| formula | space group | case | method | result | experiment |
|---|---|---|---|---|---|
| Sc2TcGe2 | C2/m, #12 | - | r2SCAN | mass density 6.02 g/cm^3; formation energy with respect to competing phases 69 meV/atom; cohesive energy of the solid 5.11 eV atom⁻¹; D(EF) 0.47 per eV per atom | - |
| InSbTe3 | R3m, #160 | - | r²SCAN+rVV10 | mass density 6.37 g/cm^3; formation energy with respect to competing phases 18 meV/atom; cohesive energy of the solid 2.83 eV atom⁻¹ | - |
| antifluorite magnesium germanide | Fm-3m, #225 | - | r2SCAN | mass density 3.12 g/cm^3; formation energy with respect to competing phases -101 meV/atom; cohesive energy of the solid 2.79 eV atom⁻¹ | density = 3.09 g/cm³ (cubic) |
| Tb2Al | Pnma, #62 | - | r2SCAN | mass density 7.18 g/cm^3; formation energy with respect to competing phases -13 meV/atom; D(EF) 0.77 per eV per atom | - |
| Fe2WO6 | Pbcn | - | r²SCAN+U | mass density 6.82 g/cm^3; formation energy with respect to competing phases 10 meV/atom | - |
| calcium metaborate | P21/c, #14 | - | r²SCAN+U | mass density 3.33 g/cm^3; formation energy with respect to competing phases 28 meV/atom | CaB2O4 (II, Pccn): density = 2.885 g/cm³ (high-pressure form made at 12-15 kbar) |
| BaAu2S2 | I41/amd, #141 | - | r²SCAN+rVV10 | mass density 7.52 g/cm^3; formation energy with respect to competing phases -37 meV/atom; cohesive energy of the solid 4.27 eV atom⁻¹ | - |
| Sc2NiAs | P21/m | - | PBEsol | mass density 5.40 g/cm^3; formation energy with respect to competing phases 35 meV/atom; D(EF) 0.92 per eV per atom | - |
| Ti2SiAs3 | P-4m2, #115 | - | r2SCAN | mass density 5.98 g/cm^3; formation energy with respect to competing phases 77 meV/atom; cohesive energy of the solid 4.45 eV atom⁻¹; D(EF) 0.29 per eV per atom | - |
| MnFeGaO4 | Imma, #74 | - | r²SCAN+U | mass density 5.37 g/cm^3; formation energy with respect to competing phases 78 meV/atom | - |
| Fe5Al6 | Immm, #71 | - | r2SCAN | mass density 5.02 g/cm^3; formation energy with respect to competing phases 48 meV/atom; cohesive energy of the solid 4.28 eV atom⁻¹; D(EF) 0.40 per eV per atom | - |
| In3Te2 | R-3m, #166 | - | r²SCAN+rVV10 | mass density 6.61 g/cm^3; formation energy with respect to competing phases 15 meV/atom; cohesive energy of the solid 2.93 eV atom⁻¹; D(EF) 0.33 per eV per atom | - |
| HfTi5C4 | C2/m, #12 | - | r2SCAN | mass density 6.09 g/cm^3; formation energy with respect to competing phases 94 meV/atom; cohesive energy of the solid 6.84 eV atom⁻¹; D(EF) 0.58 per eV per atom | - |
| ScInO3 | R-3, #148 | - | r2SCAN | mass density 5.65 g/cm^3; formation energy with respect to competing phases 37 meV/atom; cohesive energy of the solid 5.81 eV atom⁻¹ | - |
| Cs2AgZn(SCN)5 | Pmn21, #31 | - | r²SCAN+rVV10 | mass density 2.96 g/cm^3; formation energy with respect to competing phases 179 meV/atom; cohesive energy of the solid 4.66 eV atom⁻¹ | - |
| Ca2MgZn | Cmcm, #63 | - | r2SCAN | mass density 2.52 g/cm^3; formation energy with respect to competing phases 11 meV/atom; cohesive energy of the solid 2.00 eV atom⁻¹; D(EF) 0.71 per eV per atom | - |
| Ca5Au2 | C2/c | no spin | r2SCAN | mass density 4.45 g/cm^3; cohesive energy of the solid 3.04 eV atom⁻¹; D(EF) 0.764 per eV per atom | - |
| HP-LaPtSn | - | - | PBEsol | mass density 10.83 g/cm^3; formation energy with respect to competing phases -85 meV/atom; D(EF) 0.28 per eV per atom | - |
| Cr3Si-type Mo3Sn | - | - | PBEsol | mass density 10.41 g/cm^3; formation energy with respect to competing phases 33 meV/atom; D(EF) 0.57 per eV per atom | - |
| HgHS | P21/c, #14 | - | r²SCAN+rVV10 | mass density 6.61 g/cm^3; formation energy with respect to competing phases 283 meV/atom; cohesive energy of the solid 1.94 eV atom⁻¹ | - |
| FeBi2 | I4/mcm, #140 | - | r2SCAN | mass density 10.98 g/cm^3; formation energy with respect to competing phases 360 meV/atom; cohesive energy of the solid 2.72 eV atom⁻¹; D(EF) 0.51 per eV per atom | - |
| HfBeSi | P63/mmc, #194 | - | r2SCAN | mass density 8.53 g/cm^3; formation energy with respect to competing phases -89 meV/atom; cohesive energy of the solid 5.65 eV atom⁻¹; D(EF) 0.12 per eV per atom | - |
| zircon-type lutetium arsenate | - | - | r2SCAN | mass density 6.86 g/cm^3; formation energy with respect to competing phases -210 meV/atom; cohesive energy of the solid 5.63 eV atom⁻¹ | - |
| LiIr3 | Imm2, #44 | - | r2SCAN | mass density 17.82 g/cm^3; formation energy with respect to competing phases -43 meV/atom; cohesive energy of the solid 5.94 eV atom⁻¹; D(EF) 0.66 per eV per atom | - |